the [1-10]-axis Σ11 (332) symmetric tilt CSL boundary with sulfur solute atoms in body-centred cubic molybdenum (interstitial solute, areal density 4.3 nm⁻²) was studied in LAK + Landauer transport (remark: the same calculation in r2SCAN missed its lab check on pure metals' clean boundaries; may not be converged), where its specific resistance added to the clean boundary's equals -0.022 fΩ m², its specific resistance equals 0.935 fΩ m², its mean electron reflection probability equals 51.9 % and its Landauer conductance per area equals 0.5552 ×10¹⁵ S/m².